Calculated properties

crystal & case & theory & remark & result \\
\hline
amorphous Si2N2O & In on Si's site & hybrid DFT (HSE06) & this method failed its lab check in oxides; a learned potential made the glass & σ of ε(0/-1) − E_VBM over sites 0.41 eV \\
amorphous ZrO2 & Br on O's site & hybrid DFT (HSE06) & this method failed its lab check; a learned potential made the glass; the carrier often lies away from the defect & σ of ε(+1/-1) − E_VBM over sites 0.37 eV \\